HSE06 predicts that AuRhO$_2$ (R$\bar{3}$m) has a calculated E$_g$ of 1.67 eV.
HSE06 gives Ba$_2$TiSnS$_6$ (P$\bar{3}$m1) a calculated E$_g$ of 1.51 eV.
r²SCAN predicts that Na$_2$SiAs$_2$ (Ibam) has a calculated E$_g$ of 0.95 eV.
GW (G₀W₀@r²SCAN) predicts that orthorhombic Ba$_2$SiO$_4$ (start: r²SCAN) has a calculated E$_g$ of 7.47 eV.
r²SCAN+U gives NiMoCl6 (C2) a calculated E$_g$ of 1.21 eV.
HSE06 predicts that Na$_2$BaW$_2$O$_8$ (P$\bar{3}$) has a calculated E$_g$ of 6.37 eV.
HSE06 gives LuWN$_3$ (Pna2$_1$) a calculated E$_g$ of 2.28 eV.
HSE06 predicts that Mg$_4$P$_2$Te (R3m) has a calculated E$_g$ of 1.55 eV.
r²SCAN+rVV10 gives CsZnSb$_2$ (P4/nmm) a calculated E$_g$ of 0.00 eV.
r²SCAN predicts that TlYI$_4$ (P2/c) has a calculated E$_g$ of 3.12 eV.
HSE06 predicts that CuAs2F7 (Cm) has a calculated E$_g$ of 3.87 eV.
HSE06 predicts that NiFeO$_2$F (P$\bar{1}$) has a calculated E$_g$ of 3.01 eV.